Computed values

crystal & space group & functional & result \\
\hline
BiSb3Te6 & Pmc21 & r2SCAN+rVV10 & magnetic moment 0.00 μB/atom \\
Sr3Al2O6 & R3 & r²SCAN & volume 15.4 Å³/atom \\
Hf1 O4 Sn1 & P2/c & r2SCAN, harmonic & lowest optical phonon at Γ (negative if imaginary) by r2SCAN 117 cm⁻¹; highest phonon at Γ without the LO shift by r2SCAN 761 cm⁻¹; lowest phonon among the waves that double the cell (negative if imaginary) by r2SCAN 65 cm⁻¹; most imaginary phonon (negative, or 0 if there is none) by r2SCAN 0 cm⁻¹; top of the phonon spectrum by r2SCAN 763 cm⁻¹; mean phonon frequency by r2SCAN 369 cm⁻¹ \\
As1 Se2 & C2/m & r2SCAN+D4 & calculated band gap 0.32 eV \\